First-principles data

| Crystal | Symmetry | Theory | Remark | E_f [eV per atom] |
|---|---|---|---|---|
| Co₃Al₂Ge | Cmmm | rev-vdW-DF2 | doubtful: it includes the strain energy of another functional's geometry | -0.5 |